Calculated properties

Formula, System, Theory, Remark, Wave number (harmonic) [1/cm]
"hydroxylated α-cristobalite SiO2(101) (single silanols, 4.9 OH/nm²)", "band of the symmetric Al-C stretch of CH3 bonded to Al (one mode per cell) at the reacting site after the step O-SiMe3* + AlMe3 → O-AlMe2* + SiMe4 (earlier: SiMe3(NMe2) binds at O-H and loses NMe2 as HNMe2), cell area 1.6 nm²", rev-vdW-DF2, "such values missed their lab check in r2SCAN+rVV10; the product may have lower forms; less sure, as it couples to atoms that were held", 527
β-Si3N4(0001) with surface densities of 6.0 nm⁻² for NH2 and 6.0 nm⁻² for NH, "band of the bend of NH bonded to Mo and Si (mixed with the Mo-N stretch of N bonded to C and Mo; one mode per cell) at the reacting site after the step N-H* + Mo(NtBu)2(NMe2)2 → N-Mo(NtBu)2(NMe2)* + HNMe2, cell area 1.5 nm²", r2SCAN+rVV10, such values missed their lab check in r2SCAN+rVV10; the product may have lower forms, 1128